compound; symmetry; system; theory; remark; result
gaseous PdF(hfac)⁻; -; anion of: fluoro(hexafluoroacetylacetonato)palladium; ωB97M-V//ωB97X-D3(BJ); -; spin degeneracy of the electronic ground state 2
Ni3Si; Pm-3m; K in solid solution, Δμi ≤ 0 and vacancy E_f ≥ 0 as the only bounds on the rich limits, no limits from other compounds; PBEsol on r2SCAN geometries; "the same calculation in r2SCAN missed its lab check; this route is in doubt"; "activation energy for Ni-vacancy-mediated diffusion at equilibrium under Ni-rich conditions, referenced to the most stable site 4.14 eV; Q (V_Ni mechanism, equilibrium, Si-rich, from the most stable site) 1.51 eV"
monoclinic HfO2(010) between TiN(001) electrodes with 7.5 more O per nm²; -; "added O atom (bonded to 4 Ti at 2.01 to 2.31 Å; 0.3 Å into the electrode from the electrode's outer plane) at O on N's site (0.3 Å into the electrode from the electrode's outer plane) in a stack"; PBEsol ΔSCF on r2SCAN geometries; "atoms' shifts narrowly missed their lab check; one small model of the interface"; O 1s CEBE (zero at EF, scale calibrated to one measured line) 530.28 eV
amorphous indium zinc oxide with an atomic In:Zn ratio of 1:2; -; "Zn atom (bonded to 4 O; 3.12 Å from the defect) at an O vacancy with two H 4.3 Å away (charge 0; as two H on metals; the missing O was bonded to 4 In; the metals nearest to the vacant site are In at 2.2 Å, In at 2.7 Å, In at 2.7 Å, In at 2.9 Å and Zn at 3.0 Å)"; HSE06 on r2SCAN geometries; "such values missed their lab check; a learned potential made the glass; includes a lasting rearrangement of the glass"; electric quadrupole interaction constant C_Q(⁶⁷Zn) 40.6 MHz
NbN(100) from a bare start, with 5.2 N per nm² substituted, each by 3 F; -; surface area of 0.78 nm² per cell; r2SCAN+rVV10; "a rebuilt layer, which a real surface needn't reach; the slab may be too thin"; "initial mean Bader charge on lifted surface Nb with 5 bonds to added F 1.81 e; post-modification mean Bader charge, lifted surface Nb bonded to 5 added F 2.88 e; average length of the intact Nb–N back bonds before surface modification (lifted surface Nb bonded to 5 added F) 2.210 Å; mean intact Nb–N back-bond length after modification for a raised surface Nb atom bound to 5 added F 2.015 Å"
HfO2; Pca21; F on O's site next to N on O's site, charge +1, spin 1/2, on the O site with 3 Hf at a mean 2.10 Å and the O site with 3 Hf at a mean 2.10 Å, about C1 symmetry, nucleus: F with 3 Hf at 2.13 to 2.34 Å, part of the defect, 2.86 Å from the atom with the most spin; HSE; the electron may be partly the host's own; net unpaired spin inside the atomic Voronoi polyhedron -0.002 electrons
wurtzite AlN; P63mc; Hf(Al)–Zr(Al) pair, charge +1, spin 1/2, about C1 symmetry, nucleus: N with 3 Al at 1.87 to 1.89 Å and 1 Zr at 2.10 Å, 2.1 Å from the atom with the most spin; HSE; -; "isotropic hyperfine parameter A_iso of ¹⁴N 8.57 MHz; dipolar hyperfine coupling T of ¹⁴N (A∥ = A_iso + 2T) 1.88 MHz; ¹⁴N quadrupole coupling constant e²qQ/h -0.99 MHz; ηQ 0.12; net unpaired spin inside the atomic Voronoi polyhedron 0.037 electrons; l = 0 projected spin population in the atom's PAW sphere 0.003 electrons"
RuAl; Pm-3m; adsorbed atomic C on the (110) surface, unreconstructed, with the step along [1-11], on the vicinal (5 4 -1) surface with terraces 10.9 Å wide, one C per 10.3 Å of step, with C at the step, bonded to 1 Ru of the step's edge and 1 Ru of the terrace; GGA-PBEsol; -; "vertical position with respect to the bulk-terminated step edge (positive upward) 1.07 Å; lateral position relative to the bulk-terminated step edge (lower-terrace side positive) -1.00 Å; d_min(C-Ru) 1.84 Å"
Os; P63/mmc; substitutional vanadium; r²SCAN; not checked against measurements; heat of solution of V from bulk vanadium -0.90 eV
NH2* → NH* + H* on Ir(100); -; -; rev-vdW-DF2; not checked against measurements; ΔrE for separately adsorbed species 0.17 eV
vapor-phase ligand metathesis of Sc(C2H5)2Cl with Zn(C2H5)2 giving Sc(C2H5)3 and Zn(C2H5)Cl; -; -; collision-limit rate theory on CCSD(T)//ωB97X-D3(BJ); "not checked against measurements; no saddle was found, and the real rate may be far lower"; "log10 of an upper bound on the high-pressure-limit rate coefficient in cm³ molecule⁻¹ s⁻¹ at 100 °C -20.9; log10 of an upper bound on the high-pressure-limit rate coefficient in cm³ molecule⁻¹ s⁻¹ at 200 °C -18.4; log10 of an upper bound on the high-pressure-limit rate coefficient in cm³ molecule⁻¹ s⁻¹ at 300 °C -16.8; log10 of an upper bound on the high-pressure-limit rate coefficient in cm³ molecule⁻¹ s⁻¹ at 400 °C -15.6"
gas-phase dissociation Pt(MeCp)Me2(NH2)⁻ (rearranged) → Pt(MeCp)Me(NH2)⁻ + CH3; -; -; ωB97M-V//ωB97X-D3(BJ); not checked against measurements; energy change on dissociation at 0 K 1.44 eV
Si22C22O33H66 supercell representing low-k OSG (SiCOH) with one terminal methyl per Si; -; reaction Si-O + CH3OH → Si-OCH3 + H-O of one molecule with one Si-O bond, before the molecule approaches, at one typical 1.63 Å bond: attacked Si has 3 O and 1 C neighbours, leaving O has 2 Si neighbours at 130° to the bond; r2SCAN+rVV10; the glass is a bond-switching model; "net Bader charge of the silicon atom under attack 3.15 e; Bader effective charge of the departing O atom -1.64 e"
W; Im-3m; randomly distributed substitutional Mo on W sites, mean over directions with stationary atoms, 12.0 defects for every 100 sites of the host lattice; PBEsol + Kubo-Greenwood; "the extrapolation to zero broadening is over 20% unsure; may be somewhat high, as the method gives the perfect crystal a resistivity too; spin-orbit coupling, which is left out, would probably raise it"; "residual resistivity ρ0 0.81 μΩ·cm; ratio of residual resistivity ρ0 to defect content 0.068 μΩ cm per % of sites"
α-quartz SiO2(10-10) with 7.6 × 10¹⁴ vicinal silanols cm⁻²; -; etch step (*O)3SiF + HF(g) + NH3(g) → (*O)2SiF2 + *OH + NH3(g) (HF breaking the Si-O back bond, with NH3 as the proton's relay), simulation cell of 1.31 nm²; rev-vdW-DF2//r2SCAN+rVV10; "r2SCAN+rVV10 missed its lab check on barriers; a higher saddle may lie on the way; a proton is already shared or passed in the adsorbed state; the reference surface relaxed to a lower form"; forward barrier from the adsorbed state 1.89 eV
AlSb; F-43m; interstitial Cu at the core of the 30° Shockley partial dislocation with Al core atoms, Burgers vector 1/6⟨112⟩, line along ⟨110⟩, glide plane (111), core structure: glide set, with its core atoms paired along the line, one defect per 17.5 Å of line; r²SCAN; not checked against measurements; +1/-1 charge-state transition energy in the bulk crystal, away from the dislocation, referenced to the bulk valence band edge 1.04 eV